Calculated properties

conversion of surface-bound cyclo[CCCH2CH2CCCH2CH] to cyclo[CCCH2CH2CCCHCH] by O adatoms, with OH* as co-product, on Ru(0001) by rev-vdW-DF2 (remark: this method missed its lab check) => ΔE‡ from the separately adsorbed reactants 1.60 eV
reaction Rh(CH2CHCHCH2)(Cp)* + O* → Rh(CH2CHCCH2)(Cp)* + OH* on Rh(111) by optB88-vdW//rev-vdW-DF2 (remark: the same calculation in rev-vdW-DF2 missed its lab check) => ΔE‡ from the separately adsorbed reactants 1.59 eV
CHC(O)CC(C)O* + O* → CC(O)CC(C)O* + OH* on Mo(321) by optB88-vdW//rev-vdW-DF2 (remark: the same calculation in rev-vdW-DF2 missed its lab check) => ΔE‡ from the separately adsorbed reactants 1.70 eV
IrCl(CO)3* + O* → IrCl(CO)2* + CO2* on Ir(111) by rev-vdW-DF2 (remark: this method missed its lab check; the saddle is only one stage's, and another may be higher; DFT didn't follow the whole path) => ΔE‡ from the separately adsorbed reactants 1.19 eV